Computed values

[r2SCAN] (1 0 1)-oriented monoclinic MnCoSi₂ surface (No. 4): work function = 4.8 eV
[PBEsol] (21-30)-oriented hexagonal Zr₃Ta₂N₄ surface (No. 194): work function = 3.3 eV
[r2SCAN] (1 0 5)-oriented tetragonal Ti₃W₅Ru₂ surface (No. 123): work function = 4.7 eV
[r2SCAN] (3 2 1)-oriented tetragonal Cr₅Si₃ surface: work function = 4.5 eV
[r2SCAN] (0 0 1)-oriented orthorhombic Cr₅PdGa₆ surface (No. 71): work function = 4.4 eV
[r2SCAN] (1 5 0)-oriented orthorhombic Ti₂O₃ surface (No. 71): work function = 2.8 eV; vs observed: Ti2O3 (R-3c): work function 3.9 eV (single crystal, (10-12) face, UHV cleaved)
[PBEsol] (1 1 1)-oriented orthorhombic W₂AlB₂ surface (No. 65): work function = 4.7 eV
[r2SCAN] Hf2Zr2CN3 (R-3m), (01-18) surface: work function = 2.4 eV
[r2SCAN] (2 1 1)-oriented cubic Li₂PtCu surface (No. 225): work function = 3.4 eV
[r2SCAN] (0 1 0)-oriented orthorhombic MnCo surface (No. 74): work function = 4.3 eV
[r2SCAN] (4 0 -3)-oriented monoclinic Pd₈AuAl₂ surface (No. 12): work function = 4.9 eV
[r2SCAN] (01-12)-oriented trigonal CaTi₂CN₂ surface (No. 164): work function = 3.2 eV
[r2SCAN] (1 1 2)-oriented tetragonal Rh₂FeSb surface (No. 139): work function = 4.5 eV
[r2SCAN] YTh4CoPd14 (C2/m), (001) surface: work function = 4.1 eV
[r2SCAN] (10-12)-oriented hexagonal Ag₃Ni₂O₆ surface (No. 193): work function = 6.6 eV
[r2SCAN] tetragonal WSi2 (I4/mmm), (001) surface: work function = 4.6 eV; vs observed: WSi2 (I4/mmm): work function 4.62 eV
[r2SCAN] (02-21)-oriented rhombohedral Hf₃Ta₃Bi₂ surface (No. 155): work function = 3.7 eV
[r2SCAN] (1 1 0)-oriented L21 Co₂CrSi surface: work function = 4.6 eV
[r²SCAN+D4] (02-21)-oriented rhombohedral GaSbPo₂ surface (No. 166): work function = 4.2 eV
[r2SCAN] transjordanite (Ni₂P), (10-10) facet, spin-paired calculation: work function = 5.0 eV
[r²SCAN+rVV10] (0 0 1)-oriented orthorhombic NbSbS₃ surface (No. 62): work function = 4.7 eV
[r2SCAN] (1 0 0)-oriented tetragonal Mn₂NiCu surface (No. 139): work function = 4.0 eV
[r2SCAN] Ti6Mo2Ge (R-3), (10-10) surface: work function = 4.1 eV
[r2SCAN] (1 3 0)-oriented orthorhombic ScNi₄P₂ surface (No. 65), spin-paired calculation: work function = 4.2 eV